DFT results

r2SCAN run on La2Ag4Zn3 (space group Fmmm, no. 69) finished: theoretical E_gap = 0.0 eV